Crystal & System & Theory & Remark & Stable charge with the Fermi level at the VBM of bixbyite In2O3 [e] & Stable charge with the Fermi level at the CBM of bixbyite In2O3 [e] \\
\hline
substitutional Al on the In site near the amorphous Al2O3/bixbyite In2O3(001) interface & depth into In2O3 (bixbyite) from interface 1: 6.6 Å & TASK & one site in one model; shallow levels aren't counted & 2 & 0.00 \\